Simulation summary

According to r2SCAN+U, AgFe(SO4)2 in C2/m, monoclinic has a mean atomic volume of 12.8 Å^3/atom.
At the r2SCAN+SOC level, electrons in LiNbO2 in P63/mmc shows a S at carrier concentration 1e+18 cm⁻³ and T = 900 K of -847 μV K⁻¹, a S at carrier concentration 1e+19 cm⁻³ and T = 900 K of -649 μV K⁻¹, a S at carrier concentration 1e+20 cm⁻³ and T = 900 K of -451 μV K⁻¹ and a S at carrier concentration 1e+21 cm⁻³ and T = 900 K of -258 μV K⁻¹.
At the r2SCAN level, CuHfF6 in C2/m, monoclinic shows a Cu–F nearest-neighbor distance of 1.91 angstrom and a Hf–F nearest-neighbor distance of 1.98 angstrom.
According to r2SCAN, lutetium titanate in C2/m, monoclinic has a mean atomic volume of 14.2 Å^3/atom.